First-principles data

crystal, case, theory, remark, favored charge state with the Fermi energy at the 4H-SiC VBM [e], most stable charge state when E_F lies at the CBM of 4H-SiC [e]
C dangling bond with three Si neighbors and an added F atom near the 4H-SiC(11-20)/SiO2 interface, "interface 2, depth 0.9 Å on the 4H-SiC side", TASK, one site in one model; shallow levels aren't counted; a lower structure may be missing; the passivant doesn't stay bonded at the defect; the defect moves or rebonds away from this site; its rebonding leaves an atom further out short of a bond; its depth differs with its charge, 0.00, -2